DFT results

According to r2SCAN+rVV10, SbN (antimony nitride) (P2_13) has a D_calc of 6.49 g cm⁻³ and a crystal binding energy relative to isolated atoms of 3.48 eV/atom. According to r2SCAN, O11 V6 (P-1) has a D_calc of 4.72 g cm⁻³, an energy relative to competing phases of 0 meV/atom, a crystal binding energy relative to isolated atoms of 6.15 eV/atom and a DOS(E_F) of 0.27 per eV per atom.